DFT results

Formula & Symmetry & Functional & Result \\
\hline
ordered CdS$_{0.5}$Se$_{0.5}$ & P-4m2 & DFT (LDA) & energy of formation -0.60 eV per atom \\
Cd$_2$Mg$_2$HgZnS$_6$ & Cm & SevenNet-0 (machine-learned potential) & volume 24.3 Å³ per atom \\